Computed values

Within r²SCAN + a Boltzmann size-effect model, Ni3Sn4 (C2/m) ((011) top surface, current in that plane and perpendicular to [01-1], single crystal with fully diffuse surfaces) (remark: not checked against measurements; its bulk resistivity comes from a calculation that missed its lab check) is found to have a film resistivity ρ at t = 5 nm, T = 295 K of 53.0 uOhm cm, a film resistivity ρ at t = 10 nm, T = 295 K of 37.6 uOhm cm and a film resistivity ρ at t = 20 nm, T = 295 K of 29.4 uOhm cm.

Within r²SCAN + a Boltzmann size-effect model, orthorhombic Au2Ca (Imma, orthorhombic) (monocrystalline with (100) top facet, current flow in the plane of that facet and normal to [010], zero surface specularity) (remark: not checked against measurements; its bulk resistivity comes from a calculation that missed its lab check) is found to have a film resistivity ρ at t = 5 nm, T = 295 K of 26.6 uOhm cm, a film resistivity ρ at t = 10 nm, T = 295 K of 20.1 uOhm cm and a film resistivity ρ at t = 20 nm, T = 295 K of 16.2 uOhm cm.